We ran DFT-r2SCAN on AcCuF<sub>6</sub> [R-3m, #166] and found that its average volume per atom is 12.7 Å^3/atom. We ran DFT-r2SCAN on Ti<sub>3</sub>Ru<sub>2</sub>Rh [P4/mmm, #123] and found that its average volume per atom is 14.6 Å^3/atom. When LaSn [P2<sub>1</sub>/m, #11] is calculated with vdW-DF3-opt1, the average volume per atom is 31.1 Å^3/atom. When Mn<sub>8</sub>Si [I4/mmm, #139] is calculated with DFT-PBEsol, the average volume per atom is 10.5 Å^3/atom.